[r²SCAN+rVV10] SrLaO₄(015) surface [Amm2, no. 38] (remark: may be polar): E_surf = 0.65 J/m^2
[DFT-HSE06] CrMg₆LiO₈ [Fm-3m, no. 225]: volume = 9.1 Å³ per atom
[DFT-r2SCAN] LaYO2(O2) [Cm] (remark: without LO-TO splitting): highest phonon wavenumber at q = 0 (without LO–TO splitting) = 839 cm^-1
[DFT-r2SCAN] ZnErAsSe [P4/nmm, no. 129] (remark: 4f moments left out): net magnetization = 0.00 μB/atom
[r²SCAN+rVV10] BiPd₆Zr(113) surface [P4/mmm, no. 123]: E_vac − EF = 4.59 eV
[DFT-r2SCAN] Mo₄W₃Ta₂ [P-3m1, no. 164]: shear modulus μ = 122 GPa, Young's modulus of elasticity = 318 GPa
[DFT-r2SCAN] NiMoP [Pnma, no. 62]: D_calc = 8.46 g/cm^3, decomposition energy (negative if stable) = 33 meV/atom, cohesive energy = 5.10 eV per atom, total density of states (TDOS) at EF = 0.71 per eV per atom; vs lab value: NiMoP (ordered Fe2P (C22) type, P-62m): density 8.26 g/cm³ (measured density)
[DFT-r2SCAN] rock-salt CaPo: shear modulus μ = 23 GPa, Young's modulus of elasticity = 57 GPa
[G₀W₀@r²SCAN (with r²SCAN's spin-orbit coupling added)] AgHg2BS4 [Pmn21]: calculated lowest direct G₀W₀ quasiparticle gap including SOC = 1.63 eV, calculated energy difference between the lowest direct and fundamental quasiparticle gaps (G₀W₀ including spin–orbit coupling) = 0.00 eV
[DFT-r2SCAN] ZnAgLi₃(112) surface [P2₁/m, no. 11]: E_vac − EF = 3.62 eV
[DFT-r2SCAN] GaFe₃Si₂ [P6/mmm, no. 191]: mean E_vac for a set of vacancies = 2.20 eV
[r²SCAN+rVV10] Sc₆Ca₂SrO₁₂ [P-3, no. 147]: effective mass of electrons = 1.00 m_0
[DFT-r2SCAN] V₃CS [Cmcm, no. 63], spin polarisation off: heat of formation = -0.70 eV per atom
[r²SCAN+rVV10] Ir₃ScB [Pm-3m, no. 221]: heat of formation = -0.68 eV per atom
[DFT-r2SCAN] TaTi₅C₃(01-12) surface [P-3m1, no. 164]: E_surf = 2.11 J/m^2
[r²SCAN+rVV10, against HSE06's band edges] Zn₂HgSe₃ [Cc, no. 9], Cu incorporated on the Hg sublattice (Cu_Hg): EA − EV = 0.72 eV, deepest defect level measured from the nearest band edge = 0.72 eV